Calculated properties

With r²SCAN+rVV10, we obtain for YbTc2O8 (No. 164) a ħω_p (intraband, unscreened) of 0.66 eV, a minimum principal-axis bare plasma energy ħω_p,min of 0.56 eV, a first (lowest) plasmon energy of 8.85 eV, a solar-weighted absorptance of an optically thick sample of 84 %, a visible light transmittance of a 10 nm film of 91 % and a hyperbolic bandwidth of 0.00 eV.